Computed values

PBEsol run on rhombohedral Sc-Co-Al compound Sc2Co3Al in #166, neutral Al monovacancy, 24-atom supercell finished: density of states within about 0.4 eV of the Fermi level = 1.131 states/eV per atom, spin polarisation near the Fermi level = -33.30 %, net spin moment of the cell = 5.007 μB, largest spin moment on one atom = 0.707 μB
HSE12s run on Mg3La4Y in P4/mmm, Ba substituting for La (13-fold site), 1 in 16 finished: density of states within about 0.4 eV of the Fermi level = 1.027 states/eV per atom
GFN1-xTB (tight binding) run on 1T-NbS2 finished: density of states within about 0.4 eV of the Fermi level = 0.936 states/eV per atom
HSE06 run on B11 TiAu in P4/nmm, Pd substituting for Au, 1 in 16 finished: density of states within about 0.4 eV of the Fermi level = 0.398 states/eV per atom
PBEsol run on trigonal tantalum tungsten nitride Ta2WN3 in #143 finished: density of states within about 0.4 eV of the Fermi level = 0.385 states/eV per atom
r²SCAN+D3(BJ)-ATM run on triclinic Hf3Sn2Se5Te5 in #1 finished: density of states within about 0.4 eV of the Fermi level = 0.165 states/eV per atom
r2SCAN run on rhombohedral Co-Ni-Cu compound Co4NiCu2 in #160, Ir at the Co position (next to 6 Co, 3 Cu and 3 Ni), 25% Ir doping finished: density of states within about 0.4 eV of the Fermi level = 0.814 states/eV per atom, spin polarisation near the Fermi level = -51.36 %, net spin moment of the cell = 6.719 μB, largest spin moment on one atom = 1.974 μB
PBEsol+SOC run on hexagonal plutonium hydride PuH3 in #194, Hf at the Pu position, on 1 of 6 sublattice sites finished: density of states within about 0.4 eV of the Fermi level = 0.969 states/eV per atom, net spin moment of the cell = 22.96 μB, largest spin moment on one atom = 4.519 μB, largest orbital moment on one atom, in size = 2.599 μB
HSE06 run on monoclinic Sn2TiTe2Se4 in #12 finished: density of states within about 0.4 eV of the Fermi level = 0.358 states/eV per atom
r²SCAN+rVV10 run on PdCu3N in Pm-3m, C substituting for N, 1 in 8 finished: density of states within about 0.4 eV of the Fermi level = 0.131 states/eV per atom
r2SCAN run on rhombohedral Pt-Cu-Al compound Pt3Cu4Al in #160, Au at the Cu position (site 3 of 4), 6.25% Au doping finished: density of states within about 0.4 eV of the Fermi level = 0.549 states/eV per atom
r²SCAN+SOC run on monoclinic Y6PAs5 in #12, Sr at the Y position (site 1 of 2), on 1 of 18 sublattice sites finished: density of states within about 0.4 eV of the Fermi level = 0.137 states/eV per atom